{"compound": "gas-phase protolysis Rh(acac)(cod) + HN(CH3)2 → Rh(N(CH3)2)(cod) + Hacac", "system": "Hacac: acetylacetone (enol), acac: acetylacetonate, cod: 1,5-cyclooctadiene", "method": "ωB97X-D3(BJ)", "length of the newly formed Rh–N bond in the first product [angstrom]": 1.93, "MBO of the newly formed Rh–N bond in product 1": 0.72, "Rh Hirshfeld charge (first product) [e]": 0.35, "new H–O bond length in the second product [angstrom]": 1.01, "Mayer bond order between the newly bonded H and O atoms in the second product": 0.86}